Calculated properties

## PbSn2Se3 (Immm), +2.25% biaxial strain in the (001) plane
DFT-PBEsol results
elastic strain energy: 8.426 meV/atom
avg. in-plane stress (+ = tension): 2.149 GPa

## SiO2 (Fd-3m), +4.5% uniaxial strain along [111], other dimensions held
DFT-PBEsol results
elastic strain energy: 25.97 meV/atom
uniaxial stress σ (positive in tension): 10.91 GPa

## K2ZrTaO6 (Fm-3m), +2.25% biaxial strain in the (001) plane
SevenNet-l3i5 (machine-learned potential) results
elastic strain energy: 14.38 meV/atom
avg. in-plane stress (+ = tension): 6.877 GPa

## InAl5As5Sb (Cm), +1.6% uniaxial strain along [010], other dimensions held
PET-OMat-S (machine-learned potential) results
elastic strain energy: 2.212 meV/atom
uniaxial stress σ (positive in tension): 1.711 GPa